r²SCAN gives rhombohedral FeNi<sub>4</sub> (R-3m) a DOS near E<sub>F</sub> (about ±0.4 eV) of 1.002 states/eV per atom, a spin polarization near E<sub>F</sub> of -72.11 % and a largest on-site spin moment of 2.888 μB.
PBEsol gives neutral antisite nickel on the cobalt sublattice (Ni<sub>Co</sub>) in tetragonal MoCoNi<sub>2</sub>Si<sub>5</sub> (I-4m2) (periodic cell with 45 atoms) a DOS near E<sub>F</sub> (about ±0.4 eV) of 0.458 states/eV per atom.
PBEsol gives a neutral zinc vacancy (V<sub>Zn</sub>) (site 4 of 5) in tetragonal Sr<sub>2</sub>Zn<sub>7</sub>Al (P-4m2) (periodic cell with 30 atoms) (remark: doubtful: it relaxed to a cell whose proportions differ from the given one's by over 8%) a DOS near E<sub>F</sub> (about ±0.4 eV) of 0.492 states/eV per atom.
optPBE-vdW predicts that tetragonal Sr<sub>2</sub>AgPd<sub>3</sub>Al<sub>4</sub> (P-4m2) has a DOS near E<sub>F</sub> (about ±0.4 eV) of 0.522 states/eV per atom.
r²SCAN gives a neutral Pd vacancy in FePt6Pd (P4/mmm) (32-atom cell) a DOS near E<sub>F</sub> (about ±0.4 eV) of 0.930 states/eV per atom, a spin polarization near E<sub>F</sub> of -7.49 % and a largest on-site spin moment of 3.535 μB.
r²SCAN predicts that a silicon substitutional on germanium (Si<sub>Ge</sub>) (site 4 of 4) in hexagonal ZrMn<sub>6</sub>GaGe<sub>5</sub> (P-6m2) (substituted fraction x = 1/15) has a DOS near E<sub>F</sub> (about ±0.4 eV) of 0.437 states/eV per atom, a spin polarization near E<sub>F</sub> of -14.49 %, a cell spin magnetic moment of 38.89 μB and a largest on-site spin moment of 2.541 μB.
mBEEF gives a neutral scandium vacancy (V<sub>Sc</sub>) in a sheet of ScTe<sub>3</sub> (periodic cell with 32 atoms) (remark: doubtful) a DOS near E<sub>F</sub> (about ±0.4 eV) of 0.405 states/eV per atom.
HSE06 gives a scandium substitutional on niobium (Sc<sub>Nb</sub>) in cubic Laves phase NbCr<sub>2</sub> (substituted fraction x = 1/8) a DOS near E<sub>F</sub> (about ±0.4 eV) of 0.532 states/eV per atom.
r2SCAN+D3(BJ)+SOC gives a neutral La vacancy in CaMg2LaAg4 (R-3m) (32-atom cell) a DOS near E<sub>F</sub> (about ±0.4 eV) of 0.512 states/eV per atom.
SOGGA predicts that neutral antisite zinc on the copper sublattice (Zn<sub>Cu</sub>) in cubic MgScCuZn (F-43m) (periodic cell with 32 atoms) has a DOS near E<sub>F</sub> (about ±0.4 eV) of 0.480 states/eV per atom.
BLYP predicts that a lanthanum substitutional on yttrium (La<sub>Y</sub>) in tetragonal CaYSn<sub>2</sub> (P4/mmm) (doped with 10% lanthanum) has a DOS near E<sub>F</sub> (about ±0.4 eV) of 0.655 states/eV per atom.
HSE12s gives Sb substituting for Ge (site 5 of 8) in Sn3Si5Ge8 (R3m) (1 in 24) a DOS near E<sub>F</sub> (about ±0.4 eV) of 0.129 states/eV per atom.
GAM predicts that tetragonal Sc<sub>2</sub>LiGa<sub>2</sub> (P4/mbm) (remark: doubtful: it relaxed to a cell whose proportions differ from the given one's by over 8%) has a DOS near E<sub>F</sub> (about ±0.4 eV) of 0.730 states/eV per atom.
TM predicts that rhombohedral RhPd<sub>3</sub>Te<sub>6</sub> (R3) has a DOS near E<sub>F</sub> (about ±0.4 eV) of 0.545 states/eV per atom.
PBEsol gives Au substituting for Pt (site 1 of 2) in Pt4Cu3 (R3) (1 in 16) a DOS near E<sub>F</sub> (about ±0.4 eV) of 0.784 states/eV per atom.
r²SCAN gives orthorhombic SrGaBi (Pnma) a DOS near E<sub>F</sub> (about ±0.4 eV) of 0.163 states/eV per atom.
LDA gives a neutral Te vacancy in AgNiTe2 (R-3m) (28-atom cell) a DOS near E<sub>F</sub> (about ±0.4 eV) of 0.554 states/eV per atom.
PBEsol gives a thallium substitutional on aluminum (Tl<sub>Al</sub>) in monoclinic Sr<sub>3</sub>Ga<sub>2</sub>Al<sub>2</sub> (C2/m) (substituted fraction x = 1/8) a DOS near E<sub>F</sub> (about ±0.4 eV) of 0.650 states/eV per atom.
r²SCAN predicts that cubic V<sub>15</sub>Ru (Pm-3m) has a DOS near E<sub>F</sub> (about ±0.4 eV) of 1.423 states/eV per atom.
r2SCAN-L gives a neutral Ag-on-Sc antisite (8-fold site) in Sc4Ag2CuAl (R-3m) (32-atom cell) a DOS near E<sub>F</sub> (about ±0.4 eV) of 0.820 states/eV per atom.
optB88-vdW predicts that a selenium substitutional on iodine (Se<sub>I</sub>) in rhombohedral Na<sub>2</sub>TcI<sub>6</sub> (R-3) (substituted fraction x = 1/24) has a DOS near E<sub>F</sub> (about ±0.4 eV) of 0.759 states/eV per atom.
HSE06 gives VCo4Al5 (P4/mmm) a DOS near E<sub>F</sub> (about ±0.4 eV) of 0.268 states/eV per atom.
PBEsol predicts that a neutral yttrium vacancy (V<sub>Y</sub>) (site 2 of 4) in monoclinic Y<sub>4</sub>ScSe<sub>7</sub> (Cm) (periodic cell with 36 atoms) has a DOS near E<sub>F</sub> (about ±0.4 eV) of 0.025 states/eV per atom.
HSE06 gives monoclinic Cd<sub>5</sub>HgO<sub>6</sub> (C2/m) (remark: doubtful: the average over energy may be far from the value at the Fermi level itself, and can even change the other way) a DOS near E<sub>F</sub> (about ±0.4 eV) of 0.109 states/eV per atom.
PBEsol predicts that a lithium substitutional on zirconium (Li<sub>Zr</sub>) in tetragonal ZrS (P4/nmm) (doped with 6.25% lithium) has a DOS near E<sub>F</sub> (about ±0.4 eV) of 0.546 states/eV per atom.
r²SCAN gives neutral nitrogen in an interstitial position (N<sub>i</sub>) in tetragonal Hf<sub>2</sub>MoGa<sub>5</sub> (I4/mmm) (periodic cell with 32 atoms) a DOS near E<sub>F</sub> (about ±0.4 eV) of 0.435 states/eV per atom.
r²SCAN gives Ir2CuO6 (P42/mnm) a DOS near E<sub>F</sub> (about ±0.4 eV) of 0.662 states/eV per atom.
HSE06 predicts that a neutral C vacancy (next to 3 Mo, 2 Nb and 1 Ti) in TiMo2NbC4 (P-1) (32-atom cell) has a DOS near E<sub>F</sub> (about ±0.4 eV) of 0.219 states/eV per atom.
PBEsol gives a scandium substitutional on yttrium (Sc<sub>Y</sub>) in trigonal BaY<sub>2</sub>S<sub>3</sub> (P-3m1) (substituted fraction x = 1/8) a DOS near E<sub>F</sub> (about ±0.4 eV) of 0.381 states/eV per atom.
r2SCAN+SOC gives triclinic Ta<sub>9</sub>Re<sub>2</sub>Si<sub>16</sub> (P1) (well-separated dopants) a DOS near E<sub>F</sub> (about ±0.4 eV) of 0.356 states/eV per atom.
HSE06 predicts that a germanium substitutional on gallium (Ge<sub>Ga</sub>) (next to 8 Ga, 2 La and 2 Sc) in tetragonal LaScGa<sub>6</sub> (P4/mmm) (substituted fraction x = 1/24) has a DOS near E<sub>F</sub> (about ±0.4 eV) of 0.354 states/eV per atom.
WC predicts that tetragonal Fe<sub>4</sub>PdPtB<sub>4</sub> (P4/m) has a DOS near E<sub>F</sub> (about ±0.4 eV) of 0.732 states/eV per atom, a spin polarization near E<sub>F</sub> of -29.82 % and a largest on-site spin moment of 2.028 μB.